First-principles data

1. Ga<sub>2</sub>SiS (I-42d), substitutional In impurity at the Ga site (In<sub>Ga</sub>), on 1 of 20 sublattice sites: DFT (LDA) (remark: doubtful: it includes the strain energy of another functional's geometry) energy of substitution 0.30 eV
2. Hf<sub>2</sub>Ge (I4/mcm), substitutional Zr impurity at the Hf site (Zr<sub>Hf</sub>), on 1 of 16 sublattice sites: vdW-DF2 (remark: doubtful: it includes the strain energy of another functional's geometry) energy of substitution -0.17 eV
3. CuCoAs (P4/nmm), substitutional Sn impurity at the As site (Sn<sub>As</sub>), on 1 of 8 sublattice sites: DFT-HSE06 (remark: doubtful: it includes the strain energy of another functional's geometry) energy of substitution 0.75 eV
4. Zr3Ir2NiZnAl2 (Cm), Hf substituting for Zr (site 1 of 2), 1 in 9: DFT (LDA) (remark: doubtful: it includes the strain energy of another functional's geometry) energy of substitution -0.04 eV
5. Nb<sub>2</sub>AlC MAX phase (P6<sub>3</sub>/mmc), substitutional Sb impurity at the Nb site (Sb<sub>Nb</sub>), on 1 of 16 sublattice sites: DFT-HSE06 energy of substitution 5.27 eV
6. copper pyroarsenate (C2/c), substitutional N impurity at the O site (N<sub>O</sub>) (site 1 of 4), on 1 of 28 sublattice sites: r2SCAN+D3(BJ)-ATM (remark: not the ground state; doubtful: it includes the strain energy of another functional's geometry) energy of substitution 4.23 eV
7. Ba<sub>2</sub>Sn<sub>3</sub>S<sub>8</sub> (C2/m), substitutional Br impurity at the S site (Br<sub>S</sub>) (site 2 of 3), on 1 of 16 sublattice sites: GAM (remark: doubtful: it includes the strain energy of another functional's geometry) energy of substitution -0.53 eV
8. Ba<sub>3</sub>SrPt<sub>2</sub>O<sub>9</sub> (P-3m1), substitutional K impurity at the Ba site (K<sub>Ba</sub>) (9-fold site), on 1 of 6 sublattice sites: BEEF-vdW (remark: doubtful: it includes the strain energy of another functional's geometry) energy of substitution 3.81 eV
9. LaAu<sub>3</sub>As<sub>2</sub> (P-1), substitutional Lu impurity at the La site (Lu<sub>La</sub>), on 1 of 4 sublattice sites: BEEF-vdW (remark: doubtful: it includes the strain energy of another functional's geometry) energy of substitution 1.32 eV
10. Rb<sub>2</sub>K<sub>2</sub>HgP<sub>2</sub> (R-3m), substitutional As impurity at the P site (As<sub>P</sub>), on 1 of 8 sublattice sites: r2SCAN+D3(BJ) energy of substitution -0.24 eV
11. LiNbO3-type zinc metatitanate, substitutional Cd impurity at the Zn site (Cd<sub>Zn</sub>), on 1 of 8 sublattice sites: SCAN+rVV10 (remark: doubtful: it includes the strain energy of another functional's geometry) energy of substitution 0.95 eV
12. NiAs-type titanium monoselenide, substitutional Sb impurity at the Ti site (Sb<sub>Ti</sub>), on 1 of 18 sublattice sites: DFT-PBEsol energy of substitution 4.30 eV
13. CaPt2AuO6 (C2/m), C substituting for O (3-fold site), 1 in 18: DFT-HSE06 (remark: doubtful: it includes the strain energy of another functional's geometry) energy of substitution 3.10 eV
14. AgNCO (P2<sub>1</sub>/m), substitutional As impurity at the N site (As<sub>N</sub>), on 1 of 8 sublattice sites: DFT (LDA) (remark: doubtful: it includes the strain energy of another functional's geometry) energy of substitution 1.94 eV
15. InGaAsSb (P3m1), substitutional Hg impurity at the Ga site (Hg<sub>Ga</sub>), on 1 of 9 sublattice sites: vdW-DF-C09 (remark: doubtful: it includes the strain energy of another functional's geometry) energy of substitution 0.88 eV
16. L21 TiCu<sub>2</sub>Al, substitutional Sn impurity at the Al site (Sn<sub>Al</sub>), on 1 of 8 sublattice sites: DFT (LDA) (remark: doubtful: it includes the strain energy of another functional's geometry) energy of substitution 0.77 eV
17. Ca<sub>3</sub>SiO (Imma), substitutional Br impurity at the Si site (Br<sub>Si</sub>), on 1 of 6 sublattice sites: DFT-PBEsol energy of substitution 0.68 eV
18. titanium disulfide (I4<sub>1</sub>/amd), substitutional Au impurity at the Ti site (Au<sub>Ti</sub>), on 1 of 8 sublattice sites: vdW-DF-C09 (remark: doubtful: it includes the strain energy of another functional's geometry) energy of substitution 5.70 eV
19. Fr<sub>3</sub>Bi (Fm-3m), substitutional Sn impurity at the Bi site (Sn<sub>Bi</sub>), on 1 of 8 sublattice sites: r2SCAN+SOC (remark: doubtful: it includes the strain energy of another functional's geometry) energy of substitution 1.62 eV
20. PdNF (P-1), substitutional O impurity at the F site (O<sub>F</sub>), on 1 of 12 sublattice sites: DFT-PBEsol energy of substitution 1.65 eV
21. BaMgF4 (Cmc21), Cu substituting for Mg, 1 in 4: DFT-HSE06 energy of substitution 5.47 eV
22. Hf<sub>2</sub>Zn<sub>3</sub>Al<sub>3</sub> (Pmmm), substitutional Ni impurity at the Zn site (Ni<sub>Zn</sub>) (next to 4 Al, 4 Hf and 4 Zn), on 1 of 12 sublattice sites: PET-OMat-S (machine-learned potential) energy of substitution 0.01 eV
23. La<sub>2</sub>SnI<sub>2</sub> (R-3m), substitutional Y impurity at the La site (Y<sub>La</sub>), on 1 of 14 sublattice sites: r2SCAN+rVV10 energy of substitution 0.27 eV
24. CsMg<sub>2</sub>Cd<sub>2</sub>As<sub>3</sub> (Pmmm), substitutional Zn impurity at the Cd site (Zn<sub>Cd</sub>), on 1 of 8 sublattice sites: DFT-PBEsol energy of substitution -0.08 eV